[LDA] ZrNiSb (P63mc): density of electronic states g(E) within roughly 0.2 eV on either side of the Fermi level = 0.483 states/eV per atom